## monoclinic KLi₂Ag₃O₆ (space group C2/m, #12)
MACE-MPA-0 (machine-learned potential) results
average volume per atom: 14.3 Å³/atom

## monoclinic InCrO₂ (space group C2/m, #12), under biaxial strain of +0.75% in the (010) plane
PET-OMat-S (machine-learned potential) results
average volume per atom: 13.5 Å³/atom

## trigonal ScAgTe₂ (space group P3m1, #156)
DFT-PBEsol results
average volume per atom: 28.0 Å³/atom

## rhombohedral CoAg₂Al₂ (space group R3m, #160), ferromagnetic (112̄0) planes stacked antiferromagnetically
DFT-PBEsol results
average volume per atom: 14.7 Å³/atom

## MgCd3Ta2Pd18 (space group I4mm)
DFT-HSE06 results
average volume per atom: 15.6 Å³/atom

## orthorhombic PtAgCuAl (space group Pmmm, #47)
DFT-PBEsol results
average volume per atom: 14.2 Å³/atom

## Cr2CN (space group Pmma)
OFR2 results
average volume per atom: 8.1 Å³/atom

## ScTlF6 (space group R-3)
DFT-r2SCAN results
average volume per atom: 15.0 Å³/atom